First-principles data

When the band of the torsion of CH3 bonded to N (mixed with the skeletal bend at Hf bonded to three N and two O; skeletal bend at N bonded to two C and Hf; one mode per cell) at the reacting site after the step O-H* + HfCp(NMe2)3 → O-Hf(NMe2)3* + CpH on OH-terminated α-cristobalite SiO$_2$(101) with 4.9 single Si-OH groups per nm² (in-plane cell area of 1.6 nm²) is calculated with PBEsol (remark: not checked against measurements; the product may have lower forms; less sure, as it couples to atoms that were held), the per-cell infrared absorption intensity for light polarized normal to the surface is 1.5 km/mol.